Simulation summary

Q: What does PBE0-D3(BJ)//ωB97X-D3(BJ) give for gaseous MoH3Cp?
A: The singlet–triplet gap (ES − ET) is 14.0 kJ mol⁻¹.

Q: What does ωB97M-V//ωB97X-D3(BJ) give for gaseous Co(CH3)(CO)2 (remark: the singlet is spin-contaminated, so the true gap may be twice this)?
A: The singlet–triplet gap (ES − ET) is 46.1 kJ mol⁻¹.

Task: estimate the r2SCAN-D4//ωB97X-D3(BJ) result for gaseous Ni(HCOO)Cl (remark: the singlet is spin-contaminated, so the true gap may be twice this).
Answer: singlet–triplet gap (ES − ET) 43.2 kJ mol⁻¹

Q: What does PBE0-D3(BJ)//ωB97X-D3(BJ) give for gaseous CoH(CO)2 (remark: the singlet is spin-contaminated, so the true gap may be twice this)?
A: The singlet–triplet gap (ES − ET) is 39.0 kJ mol⁻¹.

Q: What does r2SCAN-D4//PBE0-D3(BJ) give for gaseous Co(acac)(C4H6) (C4H6: butadiene, acac: acetylacetonato) (remark: a ground state's spin is unsure)?
A: The singlet energy relative to the triplet is 17.1 kJ mol⁻¹.

Q: What does PBE0-D3(BJ)//ωB97X-D3(BJ) give for gaseous MoHI3 (remark: the singlet is spin-contaminated, so the true gap may be twice this)?
A: The singlet–triplet gap (ES − ET) is 36.9 kJ mol⁻¹.